Simulation summary

PBE0-D3(BJ)//ωB97X-D3(BJ) run on gas-phase dissociative ionization e⁻ + Hf(OMe)4(PH3) → Hf(OMe)3(PH3)⁺ + OCH3 + 2 e⁻ (remark: not checked against measurements) finished: thermochemical threshold at 0 K = 9.27 eV